Computed values

Within DFT (PBE), In3Ga3As2P4 (Cm) (remark: doubtful: it includes the strain energy of another functional's geometry) is found to have an InGaAs2–InGaP2 mixing energy (R3m endmembers as reference) of 4.497 meV atom⁻¹.